{"compound": "W3NbSSe7", "space_group": "P3m1", "system": "neutral V_Se defect (site 6 of 7), periodic cell with 36 atoms", "method": "rev-vdW-DF2", "average outward displacement of the defect's nearest neighbors [Å]": -0.065, "maximum atomic displacement in the host lattice [Å]": 0.077}
{"compound": "RuO2", "space_group": "P42/mnm", "system": "neutral V_O defect, periodic cell with 24 atoms", "method": "GGA-PBEsol", "average outward displacement of the defect's nearest neighbors [Å]": -0.018, "maximum atomic displacement in the host lattice [Å]": 0.039}
{"compound": "zincblende Si0.5Ge0.5", "system": "neutral Si_Ge defect, periodic cell with 32 atoms", "method": "GGA-PBE", "average outward displacement of the defect's nearest neighbors [Å]": -0.042, "maximum atomic displacement in the host lattice [Å]": 0.042}
{"compound": "SnSi4C3Ge2", "space_group": "Cm", "system": "neutral V_Si defect (site 2 of 4), periodic cell with 30 atoms", "method": "GGA-PBE", "average outward displacement of the defect's nearest neighbors [Å]": -0.025, "maximum atomic displacement in the host lattice [Å]": 2.758}
{"compound": "AlGa5As6", "space_group": "P3m1", "system": "neutral Al_As defect (site 2 of 6), periodic cell with 36 atoms", "method": "r²SCAN", "average outward displacement of the defect's nearest neighbors [Å]": 0.021, "maximum atomic displacement in the host lattice [Å]": 0.053}
{"compound": "W2Mo2S3Te5", "space_group": "Pm", "system": "neutral Te-on-W antisite (next to 6 Te), 24-atom cell", "method": "rev-vdW-DF2", "average outward displacement of the defect's nearest neighbors [Å]": 0.274, "maximum atomic displacement in the host lattice [Å]": 0.631}
{"compound": "CdP2", "space_group": "Pna21", "system": "neutral Cd vacancy, 24-atom cell", "method": "r²SCAN", "average outward displacement of the defect's nearest neighbors [Å]": -0.066, "maximum atomic displacement in the host lattice [Å]": 0.154}
{"compound": "TaTiSi4", "space_group": "Amm2", "system": "neutral Ta_Ti defect, periodic cell with 30 atoms", "method": "GGA-PBEsol", "average outward displacement of the defect's nearest neighbors [Å]": 0.031, "maximum atomic displacement in the host lattice [Å]": 0.041}
{"compound": "ordered Mg0.5Zn0.5O", "space_group": "Cmmm", "system": "neutral V_Zn defect, periodic cell with 32 atoms", "method": "GGA-PBE", "average outward displacement of the defect's nearest neighbors [Å]": 0.251, "maximum atomic displacement in the host lattice [Å]": 0.321}
{"compound": "CuPt-ordered In0.5Al0.5P", "space_group": "R3m", "system": "neutral V_In defect, periodic cell with 28 atoms", "method": "GGA-PBE", "average outward displacement of the defect's nearest neighbors [Å]": -0.243, "maximum atomic displacement in the host lattice [Å]": 0.387}
{"compound": "MoNbGe4", "space_group": "Pmc21", "system": "neutral V_Nb defect, periodic cell with 24 atoms", "method": "GGA-PBEsol", "average outward displacement of the defect's nearest neighbors [Å]": -0.020, "maximum atomic displacement in the host lattice [Å]": 0.297}
{"compound": "Al2CuO4 spinel", "system": "neutral V_Al defect, periodic cell with 28 atoms", "method": "GGA-PBEsol", "average outward displacement of the defect's nearest neighbors [Å]": 0.184, "maximum atomic displacement in the host lattice [Å]": 0.209}